Calculated properties

r2SCAN+rVV10 predicts that ScCa$_2$TaO$_6$ (Pmm2) (in the unit cell of ScPb$_2$TaO$_6$) (remark: doubtful) has a hole mass (harmonic mean over directions) of 1.550 m_e.
GLLB-SC predicts that Sn2CN4 (Aea2) has a hole mass (harmonic mean over directions) of 1.090 m_e.
DFT-PBEsol predicts that K$_4$AlTaCl$_{12}$ (R$\bar{3}$m) (+2.4% biaxial strain in (10$\bar{1}$0), no Poisson relaxation) has a hole mass (harmonic mean over directions) of 2.172 m_e, an energy relative to the unstrained cell of -0.048 meV/atom and a mean in-plane stress, positive in tension of 0.454 GPa.
DFT-PBE gives TiSiO$_4$ (P2$_1$) (in the unit cell of SiGeO$_4$) (remark: doubtful) a hole mass (harmonic mean over directions) of 2.874 m_e.